Simulation summary

With r²SCAN, we obtain for Ti₂NiB₂ (space group P4/mbm) a total magnetic moment per atom of 0.00 μB/atom.

Calculations on tungsten pentoxide (space group P2/m) with r2SCAN+U yield a total magnetic moment per atom of 0.00 μB/atom.